Calculated properties

an NbOI2-type monolayer of NbOI2, at -4% biaxial strain, relaxed from a polar start | r2SCAN+rVV10 (remark: not checked against measurements; it has no polar well) | minimum Nb–O distance for 6-fold coordinated Nb: 1.87 Å | longest Nb-O distance for 6-coordinate Nb: 1.88 Å | minimum Nb–I distance for 6-fold coordinated Nb: 2.77 Å | longest Nb-I distance for 6-coordinate Nb: 2.88 Å
gaseous NbO(OH), name: hydroxooxoniobium | ωB97X-D3(BJ) | minimum Nb–O distance between central atom and ligand: 1.691 Å | max. central atom-ligand distance d(Nb-O): 1.913 Å | oxygen–niobium–oxygen angle: 120 degrees